First-principles data

## Ti<sub>8</sub>C<sub>2</sub>N in C2/m, neutral Ti vacancy
r²SCAN results
energy to create a vacancy of the most electropositive constituent: 3.35 eV
M<sub>tot</sub>(with vacancy) − M<sub>tot</sub>(pristine): 0.00 Bohr magnetons